{"compound": "SiH3N(CH3)2 adsorbed on Ru/Si-terminated CsCl-type RuSi(110) precovered with 4.1 N(CH3)2 per nm²", "system": "0.97 nm² cell", "method": "r2SCAN+rVV10//rev-vdW-DF2", "remark": "the same calculation in rev-vdW-DF2 missed its lab check on clean surfaces; the surface itself rearranges; the layer rearranges into a higher form than its reference, and a lower one may exist; a pose with a barely broken bond is lower; an adsorbed state may be short-lived; it may split as it lands", "change in adsorption energy from the clean surface (positive if weaker) [eV]": 1.23}
{"compound": "Re diffusion along the Σ5 (310)[001] symmetric tilt grain boundary in fcc Ir", "method": "GGA-PBEsol", "remark": "the same calculation in r2SCAN missed its lab check; may depend on the cell's width", "activation energy including any defect formation (along [1-30]) [eV]": 2.84}
{"compound": "free-standing HfO2 slab (parent phase: polar orthorhombic Pca21, orientation: (001), cation layers: 8)", "system": "polar axis c, 1×2 cell, with 1 × (O²⁻ added on the positive face and O²⁻ taken off on the negative face) per 52 Å² cell", "method": "r2SCAN+rVV10", "remark": "not checked against measurements", "vacuum level at the polarization's positive face minus that at its negative face [eV]": -0.35}
{"compound": "an extra Au atom in amorphous W39Si23N38", "system": "relaxed from the largest voids, mean over sites", "method": "RPBE on r2SCAN geometries", "remark": "the same calculation in r2SCAN missed its lab check; a learned potential made the glass; the glass settled further at some sites; single hops understate the barrier to diffusion", "barrier of the easiest single hop [eV]": 2.06, "solution energy at the easiest hop's saddle (against bulk Au) [eV]": 2.83}
{"compound": "gaseous methanesulfonic acid (MeSO3H)", "system": "O atom (bonded to S; one of 2 alike), isolated molecule", "method": "all-electron r2SCAN ΔSCF on r2SCAN+rVV10 geometries", "core-level O 1s binding-energy shift (relative to O bonded to 2 H in gaseous H2O) [eV]": -1.56}
{"compound": "clean (111) facet of Cu2O", "system": "etch step *Cu + *OH + HBr(g) → *Cu-Br + H2O(g) (HBr turning OH into H2O; once the site has reacted with 1 HBr), 1.24 nm² cell", "method": "HSE06-D3(BJ)//r2SCAN+rVV10", "remark": "not checked against measurements; a barrierless path may exist; a higher saddle may lie on the way; the saddle covers only a later part of the step; the surface is metastable, as it has a lower form", "activation barrier (from the adsorbed state) [eV]": 0.22, "transition-state energy (relative to the separated reactants) [eV]": -0.77, "overall barrier (largest rise from any state to a later one, desorption included) [eV]": 0.71}
{"compound": "AlBr2Cl* → AlBr2* + Cl* step on Al-terminated D0₂₃-ZrAl3(110)", "method": "harmonic transition-state theory on rev-vdW-DF2", "remark": "this method missed its lab check on barriers", "log10 of the forward rate constant in s⁻¹ (200 °C)": 11.8, "log10 of the forward rate constant in s⁻¹ (300 °C)": 12.0, "log10 of the forward rate constant in s⁻¹ (400 °C)": 12.1, "log10 of the backward rate constant in s⁻¹ (300 °C, per site at unit coverages)": 11.0, "log10 of the reaction probability per collision from the gas (300 °C)": 0.0}
{"compound": "Al4Ca", "space_group": "I4/mmm", "system": "interstitial O next to a vacancy of Ca", "method": "r2SCAN + defect scattering theory", "remark": "not checked against measurements", "residual resistivity in the dilute limit (averaged over directions) [μΩ cm per at.%]": 39.4, "residual resistivity in the dilute limit (along a) [μΩ cm per at.%]": 23.5, "residual resistivity in the dilute limit (along c) [μΩ cm per at.%]": 71.3}